{"compound": "tetragonal Mn2Co5Ni", "space_group": "I4/mmm", "system": "manganese-site lithium (Li_Mn), substitution level 1/8", "method": "DFT-r2SCAN", "energy of substitution [eV]": 0.94}
{"compound": "tetragonal Ag2GaBS4(100)", "space_group": "I-4", "system": "8.2 Å slab", "method": "PET-MAD-S 1.6 (machine-learned potential)", "specific surface energy [J m⁻²]": 0.63}
{"compound": "triclinic SrGe2O5", "space_group": "P-1", "method": "WC", "calculated largest energy gap near the Fermi level [eV]": 2.414, "calculated HOMO-LUMO gap [eV]": 2.414}
{"compound": "tetragonal YPd2Si2", "space_group": "I4/mmm", "system": "palladium-site platinum (Pt_Pd), 25% Pt substitution", "method": "DFT-r2SCAN", "unit-cell parameter a [angstrom]": 4.140, "lattice constant c [angstrom]": 9.912, "avg. dopant–NN distance (4 neighbors) [angstrom]": 2.450, "ΔV_atom/V_atom [%]": 0.122}
{"compound": "hexagonal BaPt4Al6", "space_group": "P-6m2", "system": "neutral aluminum-on-platinum antisite (Al_Pt) (9-fold site), 33-site supercell", "method": "MS1", "D(E) averaged from about 0.4 eV below to about 0.4 eV above EF [states/eV per atom]": 0.325}
{"compound": "rhombohedral HfFeNi4", "space_group": "R3m", "method": "DFT-HSE06", "enthalpy of formation [eV per atom]": -0.30}
{"compound": "trigonal WMoSe2Te2", "space_group": "P-3m1", "system": "tungsten-site vanadium, substitution level 1/6", "method": "rVV10", "remark": "doubtful", "total spin magnetic moment of the cell [Bohr magnetons]": 0.225, "largest atomic spin magnetic moment [Bohr magnetons]": 0.128}
{"compound": "tetragonal ordered Ge0.5Si0.5O2", "space_group": "P-42_1m", "system": "neutral oxygen vacancy defect (Vac_O) (next to 2 Ge and 1 Si), supercell size: 24 atoms, reference: pure elements", "method": "DFT-PBEsol", "formation enthalpy [eV]": 4.77}
{"compound": "GaAl2PSb2", "space_group": "Cm", "system": "(010) surface, 4.2 Å film", "method": "DFT-r2SCAN", "VBM depth below vacuum [eV]": 5.51}
{"compound": "triclinic HfAt4", "space_group": "P-1", "system": "neutral astatine vacancy defect (Vac_At) (2-fold site), 30-site supercell", "method": "r²SCAN+D3(BJ)", "average outward displacement of the defect's nearest neighbors [angstrom]": 0.384, "displacement d_max of the most displaced host atom [angstrom]": 0.553}
{"compound": "tetragonal Ti2NbZn", "space_group": "P4/mmm", "method": "DFT-HSE06", "D(E) averaged from about 0.4 eV below to about 0.4 eV above EF [states/eV per atom]": 0.713}
{"compound": "monoclinic Ac2Cu2O5(001)", "space_group": "C2/m", "system": "9.8 Å slab", "method": "DFT-r2SCAN", "specific surface energy [J m⁻²]": 1.40}
{"compound": "Ta2PdSe6", "space_group": "C2/m", "system": "S substituting for Se (site 2 of 3), 1 in 18", "method": "rev-vdW-DF2", "remark": "doubtful: it includes the strain energy of another functional's geometry", "energy of substitution [eV]": -0.59}
{"compound": "ZnSiO3", "space_group": "Ibam", "system": "Sn substituting for Si, 12.5% Sn", "method": "DFT-PBEsol", "unit-cell parameter a [angstrom]": 9.434, "cell parameter along the b axis [angstrom]": 10.99, "lattice constant c [angstrom]": 5.494, "avg. dopant–NN distance (4 neighbors) [angstrom]": 1.932, "ΔV_atom/V_atom [%]": 1.641}
{"compound": "monoclinic Sr2IrIn2", "space_group": "C2/m", "method": "DFT-r2SCAN", "enthalpy of formation [eV per atom]": -0.48}
{"compound": "Ba2Ag2SeTeF2", "space_group": "P4mm", "system": "neutral H interstitial, 32-atom cell", "method": "EV93", "total spin magnetic moment of the cell [Bohr magnetons]": 0.999, "largest atomic spin magnetic moment [Bohr magnetons]": 0.202}
{"compound": "cubic Ti6In2N(111)", "space_group": "Fm-3m", "system": "4.8 Å slab", "method": "r²SCAN+SOC", "D(E) averaged from about 0.2 eV below to about 0.2 eV above EF [states/eV per atom]": 1.816}
{"compound": "monoclinic LaAlTa2O8", "space_group": "Cm", "system": "neutral oxygen vacancy defect (Vac_O) (site 4 of 8), 48-site supercell", "method": "DFT-r2SCAN", "total spin magnetic moment of the cell [Bohr magnetons]": 2}
{"compound": "Ga6NAs4Sb", "space_group": "Cm", "system": "neutral Ga interstitial, 36-atom cell, from the pure elements", "method": "r²SCAN+SOC", "remark": "doubtful: it includes the strain energy of another functional's geometry", "formation enthalpy [eV]": 0.63}
{"compound": "Y2IrSi", "space_group": "C2", "system": "Pt substituting for Ir, 1 in 7", "method": "DFT (LDA)", "D(E) averaged from about 0.4 eV below to about 0.4 eV above EF [states/eV per atom]": 0.752}
{"compound": "orthorhombic LaAt3", "space_group": "Cmcm", "system": "isolated sheet, 2L", "method": "r²SCAN+D3(BJ)", "remark": "doubtful", "average electron effective mass [m_e]": 1.26}
{"compound": "rhombohedral CoPt3Al4", "space_group": "R3", "method": "DFT (LDA)", "remark": "doubtful: it includes the strain energy of another functional's geometry", "enthalpy of formation [eV per atom]": -0.90}
{"compound": "D03 Fe3Ge", "method": "DFT (LDA)", "remark": "doubtful: it includes the strain energy of another functional's geometry", "enthalpy of formation [eV per atom]": -0.13}
{"compound": "monoclinic CaMg5Sn6(010)", "space_group": "C2/m", "system": "14.3 Å slab", "method": "DFT-PBEsol", "calculated energy band gap [eV]": 0.00}
{"compound": "rhombohedral Pb3Sn2Se2Te3", "space_group": "R3m", "method": "DFT (LDA)", "calculated largest energy gap near the Fermi level [eV]": 0.238, "calculated HOMO-LUMO gap [eV]": 0.238}
{"compound": "orthorhombic RbKPt2O4", "space_group": "Amm2", "method": "DFT-PBEsol", "bulk elastic modulus [GPa]": 32}
{"compound": "hexagonal SrNiO3 (strontium nickelate)", "space_group": "P6_3mc", "system": "(10-10) face, 4.6 Å slab", "method": "DFT-r2SCAN", "specific surface energy [J m⁻²]": 0.75}
{"compound": "WMoC", "space_group": "P-3m1", "method": "vdW-DF2", "D(E) averaged from about 0.4 eV below to about 0.4 eV above EF [states/eV per atom]": 0.571}
{"compound": "rhombohedral Zr2TiVN4", "space_group": "R3m", "system": "vanadium-site chromium (Cr_V), substitution level 1/4", "method": "MACE-MPA-0 (machine-learned potential)", "energy of substitution [eV]": 1.19}
{"compound": "orthorhombic ScTeI", "space_group": "Pmmn", "system": "isolated sheet, 3L", "method": "DFT (LDA)", "mh* (harmonic average over directions) [m_e]": 0.219}
{"compound": "tetragonal MnFe3Ni2(110)", "space_group": "P4mm", "system": "8.0 Å slab", "method": "HSE12s", "remark": "doubtful: it includes the strain energy of another functional's geometry", "specific surface energy [J m⁻²]": 1.55}
{"compound": "rhombohedral graphite (C)", "space_group": "R-3m", "system": "Ge substituting for C, 1 in 64", "method": "r²SCAN+rVV10+SOC", "energy of substitution [eV]": 5.97}